| compound | symmetry | case | method | remark | result |
|---|---|---|---|---|---|
| V₄ScZr₃Ge₄ | I4mm, No. 107 | - | r2SCAN meta-GGA | - | density of states within about 0.4 eV of the Fermi level 0.606 states/eV per atom |
| Ti₂MoHfS₈ | P3m1, No. 156 | - | r2SCAN meta-GGA | - | density of states within about 0.4 eV of the Fermi level 0.265 states/eV per atom |
| tin disulfide | I4/mcm, No. 140 | - | DFT-LDA | - | density of states within about 0.4 eV of the Fermi level 0.076 states/eV per atom |
| ordered SnSb₀.₅As₂.₅ | Fmm2, No. 42 | - | HSE06 hybrid DFT | - | density of states within about 0.4 eV of the Fermi level 0.322 states/eV per atom; highest zone-centre vibration of the computed cell 225.8 cm⁻¹ |
| Cu₄CdSrO₆ | Pmm2, No. 25 | (001) biaxial strain, ε∥ = +3.6%, ε⊥ = 0 | WC | - | density of states within about 0.4 eV of the Fermi level 0.331 states/eV per atom |
| Sn5GeSi3C3 | P31m | - | r2SCAN meta-GGA | - | density of states within about 0.4 eV of the Fermi level 0.213 states/eV per atom; highest zone-centre vibration of the computed cell 552.1 cm⁻¹; energy of mixing from Ge2SiC and Sn2SiC in the P3m1 structure 66.25 meV/atom |
| Nb₃WSSe₇ | P3m1, No. 156 | - | GFN1-xTB (tight binding) | doubtful: it relaxed to a cell whose proportions differ from the given one's by over 8% | density of states within about 0.4 eV of the Fermi level 0.842 states/eV per atom |
| ZrTiSi | P4/nmm | - | MS1 | - | density of states within about 0.4 eV of the Fermi level 0.788 states/eV per atom |
| Sn₄AuCuMg₂Ba₄ | Imm2, No. 44 | - | GGA-PBEsol | - | density of states within about 0.4 eV of the Fermi level 0.776 states/eV per atom |
| Cu₄ZrHfSc₆ | I4/mmm, No. 139 | - | r2SCAN meta-GGA | - | density of states within about 0.4 eV of the Fermi level 0.907 states/eV per atom; highest zone-centre vibration of the computed cell 246.2 cm⁻¹; energy of mixing from Sc3HfCu2 and Sc3ZrCu2 in the P4/mmm structure -0.076 meV/atom |
| IrAgSn4 | P4/mmm | - | GGA-PBEsol | - | density of states within about 0.4 eV of the Fermi level 0.435 states/eV per atom; highest zone-centre vibration of the computed cell 166.3 cm⁻¹ |
| CuAuAg4 | C2/m | - | GGA-PBEsol | - | density of states within about 0.4 eV of the Fermi level 0.260 states/eV per atom; highest zone-centre vibration of the computed cell 191.1 cm⁻¹ |
| BiSc₆SbPS₃ | C2, No. 5 | - | MGGAC | - | density of states within about 0.4 eV of the Fermi level 0.407 states/eV per atom |
| Rh₉Ta₂Zr | P3̄m1, No. 164 | uniaxial [112̄0] strain of -1% | HSE03 | - | density of states within about 0.4 eV of the Fermi level 0.452 states/eV per atom; energy relative to the unstrained cell 1.971 meV/atom; uniaxial stress, positive in tension -4.393 GPa |
| Sn7S2SeTe4 | R3m | on the lattice of Ge7S2SeTe4 | SCAN | - | density of states within about 0.4 eV of the Fermi level 0.191 states/eV per atom |
| RuPt2 | C2/m | - | r2SCAN meta-GGA | - | density of states within about 0.4 eV of the Fermi level 1.270 states/eV per atom |
| CdGa2 | I41/amd | - | SCAN+rVV10 | - | density of states within about 0.4 eV of the Fermi level 0.373 states/eV per atom |
| Sn₄CuNi | P4/mmm, No. 123 | - | LDA (VWN) | - | density of states within about 0.4 eV of the Fermi level 0.426 states/eV per atom |
| Au4Al2Sn3BiSb2 | I-42m | - | HSE06 hybrid DFT | - | density of states within about 0.4 eV of the Fermi level 0.339 states/eV per atom |
| In₃AlMg₂Y₆ | I4mm, No. 107 | at the lattice parameters of Y₆Zn₂AlIn₃ | HISS | - | density of states within about 0.4 eV of the Fermi level 0.422 states/eV per atom |
| CoNiCu10 | C2/m | - | GGA-PBEsol | - | density of states within about 0.4 eV of the Fermi level 0.630 states/eV per atom; spin polarisation near the Fermi level -33.79 %; shear modulus (Hill average) 66.60 GPa; Young's modulus (Hill average) 177.6 GPa; highest zone-centre vibration of the computed cell 276.4 cm⁻¹; largest spin moment on one atom 1.270 μB |
| HfTiP | P4/nmm | - | HSE06 hybrid DFT | - | density of states within about 0.4 eV of the Fermi level 0.393 states/eV per atom; highest zone-centre vibration of the computed cell 424.4 cm⁻¹ |
| HgSbP | Cm, No. 8 | - | r2SCAN+D3(BJ) | - | density of states within about 0.4 eV of the Fermi level 0.135 states/eV per atom; highest zone-centre vibration of the computed cell 353.0 cm⁻¹ |
| Zn₃Rh₆NbHf₂ | Immm, No. 71 | uniaxial [010] strain of -2.25% | DFT-LDA | - | density of states within about 0.4 eV of the Fermi level 0.461 states/eV per atom |
| B2 RuSc | Pm3̄m, No. 221 | - | LDA (VWN) | - | density of states within about 0.4 eV of the Fermi level 0.957 states/eV per atom |
| Bi₂Ti₄Sb₅As | Amm2, No. 38 | biaxial ε∥ = -2.4%, (010) plane | r2SCAN meta-GGA | - | density of states within about 0.4 eV of the Fermi level 0.376 states/eV per atom; energy relative to the unstrained cell 15.40 meV/atom; mean in-plane stress, positive in tension -4.880 GPa |
| Au₂Pt₄Cd₅Mg | I4/mmm, No. 139 | - | r2SCAN meta-GGA | - | density of states within about 0.4 eV of the Fermi level 0.263 states/eV per atom; highest zone-centre vibration of the computed cell 263.2 cm⁻¹; energy of mixing from Mg3Pt2Au and Cd3Pt2Au in the P4/mmm structure -4.986 meV/atom |
| Ta2Mo | P4/mmm | - | optB88-vdW | - | density of states within about 0.4 eV of the Fermi level 0.971 states/eV per atom |
| BiAg₃ | Pmmn, No. 59 | - | DFT-LDA | - | density of states within about 0.4 eV of the Fermi level 0.311 states/eV per atom |
| Sn₃Rh₄Nb₄Sb | P4̄3m, No. 215 | biaxial ε∥ = -0.5%, (111) plane | GGA-PBEsol | - | density of states within about 0.4 eV of the Fermi level 0.849 states/eV per atom; energy relative to the unstrained cell 0.781 meV/atom; mean in-plane stress, positive in tension -1.329 GPa |
| Ta₂P₂TeSe | C2, No. 5 | - | r2SCAN meta-GGA | - | density of states within about 0.4 eV of the Fermi level 0.387 states/eV per atom; highest zone-centre vibration of the computed cell 336.1 cm⁻¹; energy of mixing from TaPSe and TaPTe in the Immm structure 31.50 meV/atom |
| V₂W₂SSe₇ | P3m1, No. 156 | at the lattice parameters of W₂Mo₂SSe₇ | LAK | - | density of states within about 0.4 eV of the Fermi level 0.193 states/eV per atom; spin polarisation near the Fermi level -24.14 %; largest spin moment on one atom 1.104 μB |